Calculations on O on P's site next to O on P's site in zinc-blende GaP (F-43m) with DFT (r2SCAN) (remark: the host may rearrange around O_P–O_P(0)) yield a transition level above valence band (+2/0) of 0.34 eV and a transition level above valence band (0/-2) of 1.79 eV.
With r2SCAN+rVV10 with HSE06 band edges, we obtain for a H monovacancy in C₁₇H₁₅CdNO₆ (C2/c) (8f lattice site located at 0.14, 0.41, 0.91) a transition level above valence band (+1/0) of 1.60 eV and a transition level below conduction band (+1/0) of 2.67 eV.